- Y5Ag4Au intermetallic [P4/mmm]: r2SCAN N(EF) including spin-orbit coupling 0.55 per eV per atom
- Ti6CSb2 [I4/mmm]: r2SCAN N(EF) including spin-orbit coupling 0.64 per eV per atom